According to HSE06 hybrid DFT, an O dangling bond (backed by one Ge) near the interface of GeO₂ on Ge(111) (d_int = 5.3 Å (in a-GeO₂, from interface #2)) (remark: one site in one model; one charge is only metastable; this method missed its lab check; includes rebonding) has a vertical trap level E_T − E_V(Ge) for charge 0 → -1 of 0.91 eV, an ionic relaxation energy in charge state -1 after a vertical transition from charge state 0 of 1.51 eV and a mass-weighted displacement ΔQ between charge states 0 and -1 of 11.3 amu^½ Å.